{"compound": "Sc3AlN4", "space_group": "R-3m", "method": "DFT-PBEsol", "cell length a [angstrom]": 3.096, "lattice parameter c [angstrom]": 30.16}
{"compound": "Mo2SiGe", "system": "(100) film, about 10 Å thick", "method": "DFT-PBE", "average DOS within approximately ±0.2 eV of the Fermi level [states/eV per atom]": 0.784}
{"compound": "As1 I1 Zn2 (11-20)", "space_group": "P3m1", "system": "4.2 Å film", "method": "HSE06@PBE", "theoretical band gap Eg [eV]": 3.46}
{"compound": "TiNiSi2", "space_group": "Pmn21", "system": "(100) surface, 5.7 Å film", "method": "DFT (LDA)", "work function φ [eV]": 4.60}
{"compound": "HT-LiCoO2", "system": "Zn at the Co position, 1 in 7", "method": "RPBE", "total magnetic moment per cell [μ_B]": 1, "highest spin moment of any atom [μ_B]": 0.135}
{"compound": "Se4 Sn1 Ta1", "space_group": "P2/m", "method": "DFT (LDA)", "DOS(EF) [states/eV per atom]": 0.509}
{"compound": "rhombohedral BN", "system": "2D sheet, 1 layer", "experiment": "BN (cubic, F-43m): electron affinity -0.3 eV", "method": "DFT-HSE06", "electron affinity [eV]": 1.00}
{"compound": "Ge1 O8 Si2 Sn1", "space_group": "Cmm2", "system": "neutral O monovacancy (next to 1 Ge and 2 Si), 24-atom cell", "method": "HSE06@PBE", "theoretical largest gap near EF [eV]": 3.077, "theoretical E_gap (HOMO-LUMO) [eV]": 3.077}
{"compound": "Mo2 Nb1 O8 V1", "space_group": "Cmm2", "method": "DFT-PBE", "average DOS within approximately ±0.4 eV of the Fermi level [states/eV per atom]": 0.449}
{"compound": "InGa5P3As3", "space_group": "Pm", "system": "Ge substituting for P (site 2 of 3), 1 in 6", "method": "DFT-PBE", "remark": "doubtful: it includes the strain energy of another functional's geometry", "substitution energy [eV]": 1.33}
{"compound": "Li2 Nb1 O6 Ta1 (11-20)", "space_group": "R-3", "system": "5.2 Å film", "method": "DFT-PBE", "height difference between the highest and lowest nuclei in the film [angstrom]": 4.782}
{"compound": "Al3 As4 Ga3 P2", "space_group": "P3m1", "system": "Sn at the Ga position (site 1 of 3), 1 in 9", "method": "DFT-PBEsol", "substitution energy [eV]": 1.42}
{"compound": "Cd1 Te2 Zn1", "space_group": "P3m1", "method": "PET-MAD-S 1.6 (machine-learned potential)", "ΔEf [eV/atom]": -0.56}
{"compound": "Hf1 O4 Si1 (100)", "space_group": "Pmn2_1", "system": "7.5 Å film", "method": "DFT-PBEsol", "average nearest-neighbor distance ⟨dNN⟩ [angstrom]": 1.786, "height difference between the highest and lowest nuclei in the film [angstrom]": 6.686, "shortest interatomic contact [angstrom]": 1.615}
{"compound": "Mo1 Si4 W1 (100)", "space_group": "C2/m", "system": "3.9 Å film", "method": "DFT-PBEsol", "work function φ [eV]": 4.46}
{"compound": "Ni1 O1 (101)", "space_group": "P4_2/mmc", "system": "4.9 Å film", "method": "DFT-PBEsol", "γ_surf [J m⁻²]": 1.11}
{"compound": "Ag3 Sb1", "space_group": "Pmmn", "system": "Si at the Sb position, under +2% of biaxial strain in the (010) plane, 25% Si", "method": "DFT-PBE", "average DOS within approximately ±0.4 eV of the Fermi level [states/eV per atom]": 0.261}
{"compound": "Li2 O3 Si1", "space_group": "Cmc2_1", "experiment": "formation enthalpy -1649.5 kJ/mol (single crystal, 298.15 K)", "method": "optB86b-vdW", "remark": "doubtful: it includes the strain energy of another functional's geometry", "ΔEf [eV/atom]": -2.70}
{"compound": "Bi2 O2 Se1 (101)", "space_group": "I4/mmm", "system": "11.1 Å film", "method": "HSE06@PBE", "electron affinity [eV]": 2.99}
{"compound": "greenockite (CdS)", "system": "(11-20) facet, 10.3 Å film", "experiment": "bulk CdS (greenockite, P63mc): band gap 2.4 eV", "method": "DFT-r2SCAN", "theoretical band gap Eg [eV]": 2.22}
{"compound": "K2PdCl4", "space_group": "P4/mmm", "system": "neutral Pd vacancy, under +0.75% of biaxial strain in the (001) plane, 28-atom cell", "method": "DFT (LDA)", "remark": "doubtful: the moment doesn't fit the electron count, so bands are partly filled on this k-mesh", "total magnetic moment per cell [μ_B]": 1.02, "highest spin moment of any atom [μ_B]": 0.187}
{"compound": "InAl2N3", "space_group": "Cm", "system": "neutral Al vacancy (site 2 of 4), 36-atom cell", "method": "DFT-PBE", "mean outward NN displacement Δr around the defect [angstrom]": 0.267, "maximum host-atom displacement [angstrom]": 0.314}
{"compound": "Ni1 O6 P2 (11-20)", "space_group": "P-31m", "system": "9.0 Å film", "method": "DFT-PBEsol", "remark": "not the ground state", "net magnetization [μB/atom]": 0.22}
{"compound": "Al4 Ge1 O8 (001)", "space_group": "C2/m", "system": "15.1 Å film", "method": "HSE06@PBE", "ionization energy [eV]": 7.89}